DFT results

Q: What does DFT-r2SCAN give for CrTl₂F₆ (P3̄m1) (remark: doubtful: the run may have ended in a false, metastable or unconverged electronic or spin state)?
A: The cell volume per atom is 15.4 Å³ per atom.

Q: What does HSE03 give for CsCN₅O₂ (Cc) (at the lattice parameters of RbCN₅O₂)?
A: The calculated band gap Eg is 4.17 eV.

Task: estimate the LAK result for K2ZnH4 (I4/mmm).
Answer: formation energy -0.24 eV per atom

Task: estimate the revM06 result for Bi₃SbV₄O₁₆ (P2) (biaxially strained by -0.8% in the (100) plane).
Answer: calculated band gap Eg 4.85 eV